Calculated properties

## Cl2 on a Si(100)-(2×1) slab whose dimer atoms each carry one H, coverage 0.85 per nm², reacted: split into 2 × Cl (on Si), 1 Cl-Cl bond opened
RPBE-D3//r2SCAN+rVV10 results
remark: not checked against measurements; other products may be lower
energy change on reactive adsorption of the gas-phase molecule (negative if exothermic): -3.39 eV

## F2 adsorbate on the (101) surface of α-cristobalite SiO2 bearing 2.4 Me3SiO– and 2.4 OH groups per nm², coverage 0.61 per nm², reacted: split into F (on Si) and CH3F (with CH3 from the surface, unbound), 1 F-F bond opened
RPBE-D3//r2SCAN+rVV10 results
remark: not checked against measurements; one of several forms of this termination; other products may be lower
energy change on reactive adsorption of the gas-phase molecule (negative if exothermic): -6.17 eV

## MeOH adsorbed on bare monoclinic HfO2(001), coverage 0.95 per nm², reacted: split into CH3O (on Hf) and H (on O), 1 O-H bond opened
HSE06-D3//r2SCAN+rVV10 results
remark: the surface is metastable, as it has a lower form; other products may be lower
energy change on reactive adsorption of the gas-phase molecule (negative if exothermic): -2.85 eV

## Ta(NMe2)5 adsorbed on bare W(110), coverage 0.88 per nm², reacted: split into TaC8H24N4 (on W) and C2H6N (on W), 1 Ta-N bond opened
r2SCAN+rVV10 results
remark: this method missed its lab check; other products may be lower
energy change on reactive adsorption of the gas-phase molecule (negative if exothermic): -3.56 eV